Task: estimate the harmonic transition-state theory on rev-vdW-DF2 result for the reaction C2H5* → C2H4* + H* on Ru(10-15) (remark: this method missed its lab check on barriers).
Answer: log10 of the forward rate constant in s⁻¹ (200 °C) 12.9, log10 of the forward rate constant in s⁻¹ (300 °C) 12.9, log10 of the forward rate constant in s⁻¹ (400 °C) 13.0 and log10 of the backward rate constant in s⁻¹ (300 °C, per site at unit coverages) 7.5

Task: estimate the harmonic transition-state theory on optB88-vdW//rev-vdW-DF2 result for the surface reaction MoO2Cl2(ads) + BH2(ads) → MoO2Cl(ads) + BH2Cl(ads) on Mo(110) (remark: the same calculation in rev-vdW-DF2 missed its lab check on barriers; no saddle was found on the path).
Answer: log10 of the forward rate constant in s⁻¹ (200 °C, per site at unit coverages) 1.3, log10 of the forward rate constant in s⁻¹ (300 °C, per site at unit coverages) 3.4, log10 of the forward rate constant in s⁻¹ (400 °C, per site at unit coverages) 4.8 and log10 of the backward rate constant in s⁻¹ (300 °C, per site at unit coverages) 8.6